{"formula": "α-Al2O3", "case": "Se on the O site, charge +1, spin 1/2, about C2 symmetry, nucleus: Al with 5 O at 1.76 to 2.12 Å and 1 Se at 2.33 Å, 2.33 Å from the atom with the most spin, mean of 2 alike", "xc": "r²SCAN on HSE06 geometries", "remark": "this charge is never the stable one; the isotropic part lacks core polarization", "isotropic ²⁷Al hyperfine coupling a [MHz]": 10.1, "axial ²⁷Al hyperfine coupling b (A∥ = a + 2b) [MHz]": 3.30}
{"formula": "AlN", "case": "Mo on the Al site, charge 0, spin 1/2, about Cs symmetry, nucleus: Al with 4 N at 1.86 to 1.90 Å, 3.23 Å from the atom with the most spin, mean of 2 alike", "xc": "DD-PBE0 on HSE06 geometries", "remark": "the ground state is unsure; the isotropic part lacks core polarization", "isotropic ²⁷Al hyperfine coupling a [MHz]": 6.94, "axial ²⁷Al hyperfine coupling b (A∥ = a + 2b) [MHz]": 1.02}